According to DD-RSH-CAM, S on P's site in InAlP2 [P-4m2] (remark: a further charge may be stable; this method missed its lab check) has a most positive stable charge state of 1 e and a lower limit of the stable charge states of -1 e.
According to r²SCAN with HSE06 band edges, an interstitial Cl atom in cubic CaF2 [Fm-3m] (remark: a lower state may be missing; the guest may have taken a host atom's site; a further charge may be stable; the carriers may be the host's own; a charge may not be stable) has a most positive stable charge state of 3 e.
At the HSE06 level, Ti on Cd's site in Mg3CdTe4 [P-43m] (an ordered alloy) (remark: a charge may not be stable; this method missed its lab check) shows a most positive stable charge state of 2 e.
According to r²SCAN+rVV10 with HSE06 band edges, a Ni-on-Mo substitution in 2H-MoSe2 [P63/mmc] (remark: this method missed its lab check) has a most positive stable charge state of 1 e.
At the HSE06 level, Cl on As's site in Al2SbAs [P-4m2] (an ordered alloy) shows a most positive stable charge state of 2 e and a lower limit of the stable charge states of 0.00 e.
According to r²SCAN with HSE06 band edges, a Ni-on-Si substitution in zircon (O4SiZr) (remark: a charge may not be stable; a lower state may be missing; the carriers may be the host's own; this method missed its lab check) has a most positive stable charge state of 2 e.
According to r²SCAN with HSE06 band edges, a Cu-on-In substitution in cubic Al3As4In [P-43m] (an ordered alloy) (remark: a charge may not be stable; this method missed its lab check) has a most positive stable charge state of 1 e.
According to DD-RSH-CAM, an Ir-on-Nb substitution in ζ-Nb2O5 has a most positive stable charge state of 3 e and a lower limit of the stable charge states of -2 e.